DFT results

Within PET-MAD-S 1.6 (machine-learned potential), Mg3Sc (111) (No. 221) (5.2 Å thick layer) is found to have a surface energy per unit area of 0.87 J m-2.

Within MACE-MPA-0 (machine-learned potential), AuCu (11-20) (No. 187) (5.7 Å thick layer) is found to have a surface energy per unit area of 0.87 J m-2.

Within DFT-PBE, zinc germanium nitride (10-10) (No. 166) (5.2 Å thick layer) is found to have a surface energy per unit area of 1.04 J m-2.

vanadium digermanide (0001) (No. 180) (8.8 Å thick layer) was studied in DFT-PBEsol, where its surface energy per unit area equals 1.77 J m-2.

Ta2WSi6 (001) (No. 21) (19.6 Å thick layer) was studied in DFT-r2SCAN (remark: doubtful: it includes the strain energy of another functional's geometry), where its surface energy per unit area equals 2.33 J m-2.

Within DFT-PBEsol, fcc calcium (110) (No. 225) (17.4 Å thick layer) is found to have a surface energy per unit area of 0.59 J m-2.

Within CHGNet 0.3.0 (machine-learned potential), Ti4O5 (100) (No. 87) (9.9 Å thick layer) is found to have a surface energy per unit area of 0.52 J m-2.

rock salt cesium chloride (001) (6.9 Å thick layer) was studied in DFT-PBE, where its surface energy per unit area equals 0.09 J m-2.

Within SevenNet-l3i5+D3(BJ) (machine-learned potential), the (110) surface of MgTe (F-43m) (16.1 Å film) is found to have a surface energy per unit area of 0.45 J m-2.

Within PET-OMAD-S (machine-learned potential), the (100) surface of NbRuAl2 (I-4m2) (7.9 Å film) is found to have a surface energy per unit area of 1.93 J m-2.

CdZn2S3 (100) (No. 119) (3.9 Å thick layer) was studied in PBEsol+D3(BJ) (remark: doubtful: it includes the strain energy of another functional's geometry), where its surface energy per unit area equals 0.69 J m-2.

TiMoC (11-20) (No. 156) (7.5 Å thick layer) was studied in DFT-PBEsol (remark: doubtful: it includes the strain energy of another functional's geometry), where its surface energy per unit area equals 3.27 J m-2.